one-shot HSE06 on r2SCAN+rVV10 orbitals and geometries predicts that a free-standing (-101) slab of monoclinic (P21/c) HfO2 with 5 cation layers (bare surfaces) (remark: not checked against measurements; the k-mesh can miss a band edge) has an electron affinity measured from the bulk EC to the mean of the two surface vacuum levels of 2.12 eV.
r2SCAN+rVV10 predicts that a free-standing (001) slab of monoclinic (P21/c) ZrO2 with 6 cation layers (after replacement of 2 O with 2 NH per 27 Å² on each of the two surfaces) (remark: not checked against measurements; sensitive to the arrangement of H; the k-mesh can miss a band edge) has an electron affinity measured from the bulk EC to the mean of the two surface vacuum levels of 1.75 eV.
one-shot HSE06 on r2SCAN+rVV10 orbitals and geometries predicts that a freestanding (111)-oriented Hf0.5Zr0.5O2 thin film 5 cation layers thick, cut from the ferroelectric orthorhombic Pca2_1 phase (c is the polar axis, cation planes alternate between Hf and Zr, top and bottom surfaces each carry 1 excess O as peroxide per cell (45 Å²)) (remark: not checked against measurements; the k-mesh can miss a band edge) has an EA (bulk band edge, positive polar face) of 1.48 eV and an electron affinity χ of the negatively poled surface, referenced to the bulk conduction band minimum of 3.37 eV.